First-principles data

Formula, Symmetry, Method, VBM offset between the two spin channels [eV], Absolute difference between majority- and minority-spin CBM energies [eV]
KBaAmWO6, "F-43m, no. 216", r2SCAN meta-GGA, 2.19, 0.68